{"compound": "an adatom of Mo on free-standing monolayer h-BN", "method": "hybrid DFT (HSE06)", "remark": "a further charge may be stable", "stable charge state at midgap Fermi level [e]": 0.00, "highest stable charge state [e]": 1, "lowest stable charge state [e]": 0.00}
{"compound": "O vacancy with 2 added H atoms near the amorphous Al2O3/amorphous InGaZn4O7 interface", "system": "z = 1.9 Å into amorphous Al2O3, with z = 0 at interface 1", "method": "DFT (r2SCAN)", "remark": "one site in one model; shallow levels aren't counted; the passivant doesn't stay bonded at the defect; its depth differs with its charge", "charge state stable throughout the band gap of amorphous InGaZn4O7 [e]": 4}
{"compound": "low-density non-crystalline InGaZnO4 (mass density 4.75 g/cm³)", "system": "O atom (bonded to 3 In; 3.54 Å from the defect) at an O vacancy holding one H (charge +1; as H on metal; the missing O was bonded to 2 In and 1 Zn; nearest metals In at 2.1 Å, Zn at 2.5 Å, In at 2.6 Å, Zn at 2.9 Å and Zn at 3.7 Å)", "method": "HSE06 on r2SCAN geometries", "remark": "such values missed their lab check; a learned potential made the glass", "¹⁷O C_Q [MHz]": 6.11}
{"compound": "4H-carborundum", "space_group": "P6_3mc, No. 186", "system": "silicon self-interstitial, spin state with total moment 1 μB for defect charge +1 and 0 μB for defect charge 0", "method": "hybrid DFT (HSE06)", "remark": "a lower state was found; one charge is never the lowest (negative U)", "(+1/0) charge transition level above the VBM [eV]": 1.83, "(+1/0) charge transition level below the CBM [eV]": 1.31}
{"compound": "a-InGaO (In:Ga = 3:1)", "system": "In atom (bonded to 6 O; 3.13 Å from the defect) at interstitial H (charge -1; as H on metal; nearest metals In at 1.9 Å, In at 2.0 Å, Ga at 3.0 Å, In at 3.1 Å and In at 3.4 Å)", "method": "HSE06 on r2SCAN geometries", "remark": "such values missed their lab check, which had only other elements; a learned potential made the glass; usually not the lowest form at this charge; includes a lasting rearrangement of the glass", "¹¹⁵In nuclear quadrupole coupling constant (C_Q) [MHz]": -130}
{"compound": "the gas-phase dissociative electron attachment e⁻ + CrBr4 → CrBr3 + Br⁻", "method": "PBE0-D3(BJ)//ωB97X-D3(BJ)", "remark": "not checked against measurements", "thermochemical threshold at 0 K [eV]": -1.39}
{"compound": "CCHCHCCHCHCHCO on Rh(211)", "method": "rev-vdW-DF2", "remark": "this method missed its lab check", "E_form (ref. CH4(g), H2O(g), H2(g)) [eV]": 7.53}
{"compound": "hydroxylated m-ZrO2(-111) with 4.5 × 10¹⁴ bridging OH/cm²", "system": "MoCl5 adsorbed on a full inhibitor layer of acetylacetone (enol) (bound by Hacac + OH* → C5H7O2* + H2O; 3.0 per nm²), in-plane cell area 1.33 nm², pressure of the gas 10 Pa", "method": "transition-state theory on rev-vdW-DF2//r2SCAN+rVV10", "remark": "not checked against measurements; the adsorbed precursor is ionized, so this holds only at about one per cell; with estimated vibrations", "base-10 logarithm of the equilibrium fractional coverage of the intact adsorbate at 400 °C, without reactions": -9.7}
{"compound": "amorphous Al2O3 surface bearing 7.2 OH groups per nm²", "system": "reaction [C2F3O2]* + Mo(CO)6 → [C2F3O2]Mo(CO)5* + CO at a full inhibitor layer of CF3COOH (bound by CF3COOH + OH* → C2O2F3* + H2O; 3.6 per nm²), in-plane cell area 1.11 nm²", "method": "optB88-vdW//r2SCAN+rVV10", "remark": "not checked against measurements; one patch of a glass that a learned potential made; the separated products may be too high; the slab has a lower form", "ΔE, separated reactants → separated products [eV]": 0.51}
{"compound": "tetragonal lead(II) titanate", "system": "arsenic-on-titanium substitution", "method": "DD-RSH-CAM", "remark": "this method missed its lab check", "(+1/-1) charge transition level above the VBM [eV]": 2.07, "(+1/-1) charge transition level below the CBM [eV]": 1.81}
{"compound": "α-quartz SiO2", "space_group": "P3221", "system": "As on Si's site next to interstitial O, charge +1, atom: O with 1 O at 1.48 Å and 1 As at 1.73 Å, part of the defect", "method": "HSE06 ΔSCF on r2SCAN geometries", "remark": "such values missed their lab check", "O 1s core-level shift relative to the perfect crystal [eV]": 3.14}
{"compound": "(0001) surface of cobalt with all fcc hollow sites occupied by hydrogen atoms", "system": "reaction aniline → C6H6N* + H* (by C-H scission), in-plane cell area 0.84 nm²", "method": "RPBE//r2SCAN+rVV10", "remark": "not checked against measurements", "ΔEr for forming the adsorbed products from the non-interacting reactants [eV]": 2.86}
{"compound": "amorphous HfO2 surface bearing 6.7 OH groups per nm²", "system": "reaction [C4H10N]* + HfCp(NMe2)3 → NMe2* + [C4H10N]Hf(C5H5)(NMe2)2 (HfCp(NMe2)3 = (cyclopentadienyl)tris(dimethylamido)hafnium) at a full inhibitor layer of butylamine (bound by BuNH2 + OH* → C4H10N* + H2O; 4.2 per nm²), less one molecule per cell,, in-plane cell area 1.19 nm², pressure of the gas 10 Pa", "method": "transition-state theory on HSE06-D3(BJ)//r2SCAN+rVV10", "remark": "not checked against measurements; from a constrained structure, not a true saddle; in the adsorbed product the ligand only bridges to the surface; one patch of a glass that a learned potential made; the constraint may raise the top; with estimated vibrations", "lg(r_net / s⁻¹) per site, competing pathways excluded, T = 150 °C": -15.5, "lg(r_net / s⁻¹) per site, competing pathways excluded, T = 250 °C": -13.9, "lg(r_net / s⁻¹) per site, competing pathways excluded, T = 350 °C": -12.8}
{"compound": "a-InGaO (In:Ga = 1:1)", "system": "Ga atom (bonded to 5 O; 2.66 Å from the defect) at an O vacancy holding one H (charge +1; as H on metal; the missing O was bonded to 2 In and 2 Ga; nearest metals In at 2.2 Å, Ga at 2.4 Å, Ga at 2.4 Å, In at 2.8 Å and Ga at 3.4 Å)", "method": "HSE06 on r2SCAN geometries", "remark": "such values missed their lab check; a learned potential made the glass; the sign means little, as η is near 1", "⁷¹Ga C_Q [MHz]": 14.0}
{"compound": "fcc iridium", "system": "substitutional manganese impurity", "method": "DFT (PBEsol)", "remark": "this method missed its lab check", "one third of the trace of the isotropic elastic dipole tensor, Tr(P)/3 (positive if the defect expands the lattice) [eV]": -5.6}
{"compound": "β-Si3N4(0001) with 6.0 NH2 and 6.0 NH per nm²", "system": "band of the C-H stretch of CH3 bonded to N (mixed with the symmetric C-H stretch of CH2 bonded to C and N; the 4th highest in wavenumber of 4 such; 2 modes per cell) at the reacting site after the step N-H* + Hf(NEtMe)4 → N-Hf(NEtMe)3* + HNEtMe, 1.5 nm² cell", "method": "r2SCAN+rVV10", "remark": "such values missed their lab check in r2SCAN+rVV10; the product may have lower forms", "intensity-weighted average harmonic wavenumber [1/cm]": 2903, "Morse-estimated fundamental ν01 [1/cm]": 2765, "harmonic frequency ω of the deuterated analog (D for H) [1/cm]": 2096}
{"compound": "bare (0001) face of ruthenium", "system": "reaction Ru(C6H6)(chd) → C12H13Ru* + H* (by C-H scission; Ru(C6H6)(chd) = (benzene)(1,3-cyclohexadiene)ruthenium) at a full inhibitor layer of aniline (bound by aniline → C6H6N* + ½ H2; 1.9 per nm²), in-plane cell area 1.57 nm²", "method": "r2SCAN+rVV10", "remark": "not checked against measurements; a spectator ligand has slipped on or left its metal; an unconfirmed saddle; the top may be a constrained point on the way into the layer", "ΔETS (vs. separated reactants) [eV]": 0.07, "Ea from the adsorbed state [eV]": 1.14, "increase in TS energy caused by the inhibitor, relative to the uninhibited surface, each at its best site [eV]": 3.19}
{"compound": "•N≡Ga3 center near the Si3N4 interface with polar GaN surfaces", "system": "1.0 Å into the GaN from interface 2, the N face, (000-1), of GaN against Si3N4, total charge 0, reaction: among the atoms of N• + H2, a step that breaks N-Si and forms N-H and Si-N", "method": "DFT (r2SCAN)", "remark": "one path at one site in one model; not checked against measurements", "energy of the reaction-path starting point relative to the neutral dangling bond and H2 at infinite separation [eV]": -0.33, "reaction energy at infinite separation of reactants and products [eV]": 0.53}
{"compound": "adsorbate-free Mo (110) facet", "system": "O atom (bonded to H and C, and to 2 Mo of the surface) of intact adsorbed EtOH, surface coverage 0.89 nm⁻²", "method": "PBEsol ΔSCF on r2SCAN+rVV10 geometries", "O 1s BE (vs. EF, one-point calibration to experiment) [eV]": 533.82}
{"compound": "reaction Al(CH3)Cl2(a) → Al(CH3)Cl(a) + Cl(a) on Al-terminated γ-TiAl(110)", "method": "r2SCAN+rVV10//rev-vdW-DF2", "remark": "this method puts whole depositions too far uphill; the slab's lower magnetic state isn't used", "ΔrE for separately adsorbed species [eV]": 0.23}
{"compound": "one B-for-Si substitution 1.4 Å deep in NiSi2(111) with Si termination", "method": "r2SCAN+rVV10 on rescaled rev-vdW-DF2 geometries", "remark": "the same calculation in rev-vdW-DF2 missed its lab check on pure metals", "energy change on replacing one silicon atom with boron drawn from gaseous BH3 less 3/2 H2, the removed atom going to solid silicon [eV]": 0.49, "segregation energy ΔE_seg referenced to a like site 4.6 Å beneath the surface (negative values favour this site) [eV]": 0.03}
{"compound": "gas-phase reaction HfI4 + HF → HfFI3 + HI", "method": "r2SCAN-D4//PBE0-D3(BJ)", "remark": "not checked against measurements; the barrier from the reactants' complex may be much higher", "enthalpy of activation at 298 K (one step, relative to separated reactants) [kJ mol⁻¹]": -5.7}
{"compound": "[Ag(C6H4N3)(H2O)](aq)", "system": "linear, singlet, ligand bound by 1 ring N; ligand, in any protonation state: benzotriazole", "method": "ωB97M-V/SMD//B3LYP-D4 with no outer waters", "Wiberg bond order of the Ag–N(ring) bond": 0.34, "WBI(Ag–OH₂)": 0.18}
{"compound": "m-phase ZrO2 (P21/c), Si dopant at 6.25% of cation sites, non-charge-compensated O vacancies at 1.56% of O sites", "system": "fully relaxed Zr30Si2O63 supercell, one special quasi-random structure", "method": "r2SCAN+rVV10", "mean Bader charge on Si atoms [e]": 2.63, "mean Bader charge on Zr atoms [e]": 2.68, "mean Bader charge on O atoms [e]": -1.36}